When Ti5Sn3B [P63/mcm, no. 193] is calculated with r2SCAN, the 2p-projected electron count per B site in the occupied bands is 2.5 and the EF-referenced center of mass of the occupied B 2p partial DOS is -2.65 eV. We ran r2SCAN+U on KCaCeBr6 [P-31c, no. 163] and found that its 3p-projected electron count per K site in the occupied bands is 6.0, its occupied K 3p band centre relative to the VBM is -13.08 eV, its 5d-projected electron count per Ce site in the occupied bands is 1.6, its 4f-projected electron count per Ce site in the occupied bands is 1.2, its occupied Ce 4f band centre relative to the VBM is -0.14 eV and its 4p-projected electron count per Br site in the occupied bands is 5.6. We ran r2SCAN on MnRh5Pt6 [Immm, no. 71] and found that its 3d-projected electron count per Mn site in the occupied bands is 5.5, its EF-referenced center of mass of the occupied Mn 3d partial DOS is -2.90 eV, its 4d-projected electron count per Rh site in the occupied bands is 8.2, its EF-referenced center of mass of the occupied Rh 4d partial DOS is -2.77 eV, its 5d-projected electron count per Pt site in the occupied bands is 8.9 and its EF-referenced center of mass of the occupied Pt 5d partial DOS is -3.81 eV. When BaCaFe4O8 [P-31m, no. 162] is calculated with r2SCAN+U, the 5p-projected electron count per Ba site in the occupied bands is 5.9, the occupied Ba 5p band centre relative to the VBM is -10.86 eV, the 3d-projected electron count per Fe site in the occupied bands is 5.8, the occupied Fe 3d band centre relative to the VBM is -4.50 eV, the 2p-projected electron count per O site in the occupied bands is 5.2 and the occupied O 2p band centre relative to the VBM is -2.04 eV. When Sr3In2P4 [C2/c] is calculated with r2SCAN+rVV10, the 5s-projected electron count per In site in the occupied bands is 1.0, the occupied In 5s band centre relative to the VBM is -6.52 eV, the 5p-projected electron count per In site in the occupied bands is 1.9, the 3p-projected electron count per P site in the occupied bands is 4.4 and the occupied P 3p band centre relative to the VBM is -1.96 eV. When Ba2MgScSe5 [Cmc21] is calculated with r2SCAN+rVV10, the 5p-projected electron count per Ba site in the occupied bands is 6.0, the EF-referenced center of mass of the occupied Ba 5p partial DOS is -11.89 eV, the 3d-projected electron count per Sc site in the occupied bands is 1.6, the 4p-projected electron count per Se site in the occupied bands is 5.1 and the EF-referenced center of mass of the occupied Se 4p partial DOS is -1.45 eV. When V2Ni5Pt2 [P-1, no. 2] is calculated with r2SCAN, the 3d-projected electron count per V site in the occupied bands is 3.9, the EF-referenced center of mass of the occupied V 3d partial DOS is -2.35 eV, the 3d-projected electron count per Ni site in the occupied bands is 8.8, the EF-referenced center of mass of the occupied Ni 3d partial DOS is -1.94 eV, the 5d-projected electron count per Pt site in the occupied bands is 8.9 and the EF-referenced center of mass of the occupied Pt 5d partial DOS is -4.45 eV. We ran r2SCAN+rVV10 on C19H20INO3 [P1, no. 1] and found that its 2p-projected electron count per C site in the occupied bands is 2.7, its occupied C 2p band centre relative to the VBM is -5.56 eV, its 1s-projected electron count per H site in the occupied bands is 0.6, its occupied H 1s band centre relative to the VBM is -6.40 eV, its 2p-projected electron count per O site in the occupied bands is 4.6 and its occupied O 2p band centre relative to the VBM is -5.28 eV. When Li2CePaSe4 [P2/m, no. 10] is calculated with r2SCAN, the 5d-projected electron count per Ce site in the occupied bands is 1.8, the 4f-projected electron count per Ce site in the occupied bands is 1.3, the EF-referenced center of mass of the occupied Ce 4f partial DOS is -0.67 eV, the 6d-projected electron count per Pa site in the occupied bands is 2.4, the 5f-projected electron count per Pa site in the occupied bands is 1.9 and the EF-referenced center of mass of the occupied Pa 5f partial DOS is -0.93 eV. When Ca2CuIrO6 [P-1, no. 2] is calculated with r2SCAN+U, the 3d-projected electron count per Cu site in the occupied bands is 9.2, the occupied Cu 3d band centre relative to the VBM is -3.94 eV, the 5d-projected electron count per Ir site in the occupied bands is 6.1, the occupied Ir 5d band centre relative to the VBM is -5.27 eV, the 2p-projected electron count per O site in the occupied bands is 5.1 and the occupied O 2p band centre relative to the VBM is -3.14 eV. When InGa3O6 [P-1, no. 2] is calculated with r2SCAN, the 5s-projected electron count per In site in the occupied bands is 0.5, the occupied In 5s band centre relative to the VBM is -4.69 eV, the 5p-projected electron count per In site in the occupied bands is 0.7, the occupied In 5p band centre relative to the VBM is -2.94 eV, the 4s-projected electron count per Ga site in the occupied bands is 0.5 and the occupied Ga 4s band centre relative to the VBM is -5.50 eV. When C16H17N [P21, no. 4] is calculated with r2SCAN+rVV10, the 2p-projected electron count per C site in the occupied bands is 2.9, the occupied C 2p band centre relative to the VBM is -4.42 eV, the 1s-projected electron count per H site in the occupied bands is 0.7, the occupied H 1s band centre relative to the VBM is -5.47 eV, the 2p-projected electron count per N site in the occupied bands is 3.5 and the occupied N 2p band centre relative to the VBM is -3.36 eV. We ran r2SCAN+rVV10 on Cs6PtCl2 [Pnnm] and found that its 5p-projected electron count per Cs site in the occupied bands is 6.0, its EF-referenced center of mass of the occupied Cs 5p partial DOS is -10.76 eV, its 5d-projected electron count per Pt site in the occupied bands is 9.7, its EF-referenced center of mass of the occupied Pt 5d partial DOS is -1.95 eV, its 3p-projected electron count per Cl site in the occupied bands is 5.8 and its EF-referenced center of mass of the occupied Cl 3p partial DOS is -5.15 eV. We ran r2SCAN on SrCaPd2Ga2 [P-3m1, no. 164] and found that its 4d-projected electron count per Pd site in the occupied bands is 9.4, its EF-referenced center of mass of the occupied Pd 4d partial DOS is -3.19 eV, its 4s-projected electron count per Ga site in the occupied bands is 1.5, its EF-referenced center of mass of the occupied Ga 4s partial DOS is -6.30 eV, its 4p-projected electron count per Ga site in the occupied bands is 2.4 and its EF-referenced center of mass of the occupied Ga 4p partial DOS is -2.19 eV. When Ba12Au5O2 [C2/m] is calculated with r2SCAN, the 5p-projected electron count per Ba site in the occupied bands is 5.9, the EF-referenced center of mass of the occupied Ba 5p partial DOS is -14.43 eV, the 5d-projected electron count per Au site in the occupied bands is 9.9, the EF-referenced center of mass of the occupied Au 5d partial DOS is -4.63 eV, the 2p-projected electron count per O site in the occupied bands is 5.3 and the EF-referenced center of mass of the occupied O 2p partial DOS is -3.79 eV. We ran r2SCAN+U+rVV10 on ZnVCl4 [P2/m] and found that its 3d-projected electron count per Zn site in the occupied bands is 10, its occupied Zn 3d band centre relative to the VBM is -6.84 eV, its 3d-projected electron count per V site in the occupied bands is 3.6, its occupied V 3d band centre relative to the VBM is -0.88 eV, its 3p-projected electron count per Cl site in the occupied bands is 5.6 and its occupied Cl 3p band centre relative to the VBM is -3.76 eV.